Simulation summary

crystal; symmetry; method; result
PS3Sb2Sc6; C2/m, #12; MGGAC; electronic density of states near the Fermi level (within about 0.4 eV) 0.401 states/eV per atom
CoP4Ru3Y2; C222, #21; DFT (PBEsol); "electronic density of states near the Fermi level (within about 0.4 eV) 0.502 states/eV per atom; shear modulus (VRH average) 103.9 GPa; Young's modulus (Voigt–Reuss–Hill average) 261.0 GPa; highest Γ-point phonon frequency of the simulation cell 424.8 cm^-1; E_mix (ref. YCo2P2 and YRu2P2, both I4/mmm) 28.15 meV/atom; Poisson's ratio (Hill) 0.255"